Simulation summary

## AlCoCu (space group Imma)
PBEsol results
volume: 12.2 Å³ per atom

## tungsten diselenide, two-dimensional structure
PBE results
lowest optical phonon at the zone centre (negative if imaginary): 148.7 cm⁻¹